First-principles data

compound & symmetry & method & remark & ΔE_mix vs. P-43m MnCu3Te4 and P-43m MnFe3Te4 [meV/atom] \\
\hline
Cu2 Fe1 Mn1 Te4 & #111 & N12 & not the ground state; doubtful: it includes the strain energy of another functional's geometry & 14.44 \\